DFT results

At the r²SCAN level, an In atom (bonded to 6 O; 3.91 Å from the defect) at interstitial H (charge -1; as H on metal; nearest metals Zn at 1.6 Å, In at 1.9 Å, In at 3.1 Å, In at 3.3 Å and Zn at 3.5 Å) in amorphous InGaZnO_x (In/Ga/Zn molar ratio 2/1/3) (remark: not checked against measurements; a learned potential made the glass; usually not the lowest form at this charge; without the cell's charged background, about 0.2 eV higher per unit of positive charge; with the core hole its sign may differ) shows an In 1s BE shift (initial state only) vs. mean In BE of the defect-free film of 0.14 eV and a defect-induced initial-state shift in the In 1s binding energy of the same atom of -0.01 eV. According to RPBE, a single Ni adatom on the Al(110) surface (remark: the same calculation in r2SCAN+rVV10 missed its lab check on metal adatoms; the adatom is metastable, as it's lower once it enters or rearranges the surface) has an E_ads (vs. isolated atom, negative = bound) of -4.732 eV. According to r²SCAN, interstitial Re in ZrN [Fm-3m] has a net Bader charge of rhenium of 0.09 e, a Re magnetic moment of 0 μB, an Ω_rel of 25.2 Å3, a closest Re-N contact of 2.02 angstrom and a closest Re-Zr contact of 2.27 angstrom. According to PBEsol on HSE06 geometries, Cr_Ti in anatase (titanium(IV) oxide) (charge 0, spin 1, about C2v symmetry, nucleus: O with 1 Cr at 1.77 Å and 2 Ti at 2.04 Å, 1.77 Å from the atom with the most spin) has a ¹⁷O Fermi contact term of 3.33 MHz, an anisotropic part b of the ¹⁷O hyperfine interaction (A∥ = a_iso + 2b) of 5.66 MHz, a ¹⁷O quadrupolar coupling constant CQ of 1.31 MHz and a ∫(ρ↑ − ρ↓) dV over the atom's Voronoi cell of -0.060 electrons. According to RPBE on r2SCAN geometries, vacancy-mediated chromium diffusion in cubic ScAl [Pm-3m, #221] (occupying the Al lattice site, associated with a missing Al atom) has a Cr magnetic moment at the saddle point of 2.85 μB. At the r2SCAN+rVV10 level, the reaction Sb(CH3)3(g) → Sb(CH3)2* + CH3* (dissociative adsorption) at the two atoms of one dimer (bare As and bare As) on clean GaAs(001)-(2×4)β2 (one of the top dimers, in-plane cell area 2.55 nm²) (remark: the adsorbed state is at another site) shows a ZPE(TS) − ZPE(adsorbed state) of -0.10 eV and a ZPE shift of the initial-state adsorption energy (before reaction) of 0.05 eV. At the rev-vdW-DF2 on r2SCAN+rVV10 geometries level, one Cl atom on free-standing monolayer 1H-WSe2 with two Se vacancies, one in each face and as close as they can be (remark: r2SCAN+rVV10 missed the one such barrier measured; bonds of the sheet break open; partly strain, at r2SCAN+rVV10's lattice constant) shows an activation barrier for migration from the landing site through the 2D layer of 3.14 eV, an energy at the permeation saddle point (free-atom limit taken as zero) of -0.08 eV, an ETS for penetration relative to ½ Cl2 of 1.34 eV and a transition-state energy for passing through, relative to an adatom on the pristine sheet of 1.08 eV. At the r²SCAN level, an O vacancy with added N near the interface of amorphous SiO2 on β-Ga2O3(-201) (1.0 Å into the β-Ga2O3 from interface 1) (remark: one site in one model; the passivant doesn't stay bonded at the defect; includes a wider rearrangement of the stack; the same calculation in HSE06 missed its lab check) shows a (+5/+4) charge transition level above the VBM of β-Ga2O3 of 0.51 eV and a (+4/-1) charge transition level above the VBM of β-Ga2O3 of 0.96 eV. At the DD-r2SCAN level, Ti_Sn in rutile tin(IV) oxide [P4_2/mnm, #136] (N↑ − N↓ equivalent to 1 μB at q = +1 and 0 μB at q = 0) shows a (+1/0) CTL above the VBM of 0.93 eV and a (+1/0) CTL below the CBM of 3.06 eV. At the ωB97M-V/SMD//B3LYP-D4 level, the aqueous reaction SiH3(NH2) + H2O2 → SiH2(OH)(NH2) + H2O (undissociated molecules at 1 mol/L in pure water, no explicit solvent) (remark: checked against only a few measurements) shows a reaction free energy at 25 °C of -439.5 kJ/mol and an electronic reaction energy ΔE of -455.3 kJ/mol. According to ωB97X-D3(BJ), the GaH(CH3)2 + SiH4 → GaH2(CH3) + SiH3CH3 ligand-exchange transition state in the gas phase (along the singlet reaction coordinate) has an imaginary frequency ν‡ (absolute value) of 422 1/cm, a Ga···Si separation in the additional bonding contact between the reactants of 2.62 angstrom, a Mayer bond order (MBO) of the additional Ga–Si bond linking the reactants of 0.32 and a Hirshfeld fragment charge (first reactant) of 0.04 e. At the r2SCAN on HSE06 geometries level, Al_Zr-Cl_O in m-zirconium oxide (charge +1, spin 1/2, on the O site with 3 Zr at a mean 2.09 Å, about C1 symmetry, nucleus: Zr with 7 O at 2.01 to 2.41 Å, 2.17 Å from the atom with the most spin) (remark: this charge is never the stable one; the isotropic part lacks core polarization; in a test radical the isotropic part was over 25% off the all-electron value) shows an anisotropic component (A∥ − A_iso)/2 of the ⁹¹Zr hyperfine tensor of -0.32 MHz.